Calculated properties

At the ωB97M-V/SMD//B3LYP-D4 with no outer waters and a literature proton hydration energy level, the acid ionization of [In(C3H4N2)2(H2O)4]³⁺ in water to H⁺ and the conjugate base [In(C3H4N2)2(OH)(H2O)3]²⁺ (ligand, in any protonation state: imidazole) (remark: this method missed its lab check; the method's mean absolute error on like measurements is 4.1 log units) shows an acid dissociation constant (pKa) at 25 °C of -1.4 and a Δ_rG° at 25 °C of -7.8 kJ mol⁻¹.